Computed values

Q: What does PET-OMAD-S+D3(BJ) (machine-learned potential) give for BiScSb<sub>2</sub>S<sub>3</sub>Te<sub>3</sub> in Pm?
A: The bulk modulus is 40 GPa.

Task: estimate the MACE-MPA-0 (machine-learned potential) result for Al<sub>2</sub>Ag<sub>3</sub>NaB<sub>2</sub>S<sub>8</sub> in C2.
Answer: bulk modulus 67 GPa

Q: What does EAM (force field) give for Co8Ni2Pt in C2/m?
A: The bulk modulus is 181 GPa.

Task: estimate the MACE-MPA-0 (machine-learned potential) result for Bi<sub>2</sub>RuMnP<sub>2</sub> in Pm.
Answer: bulk modulus 44 GPa